DFT results

Calculations on HgSbSe₂ (R3̄m, rhombohedral) with r²SCAN yield an electronic density of states near the Fermi level (within about 0.2 eV) of 0.483 states/eV per atom and a ⟨vF⟩ of 6.923 10⁵ m/s.
Calculations on ordered PbHf₀.₅Ti₀.₅O₃ (P4/mmm, tetragonal) (at 20 GPa) with PBEsol yield an a-axis length of 3.919 Å, a c of 7.761 Å, a mass density of 10.26 g/cc, a mean nearest-neighbour distance of 2.078 Å, a smallest first-neighbour distance of lead of 2.701 Å and a distance from Pb to its farthest first-shell neighbor of 2.815 Å.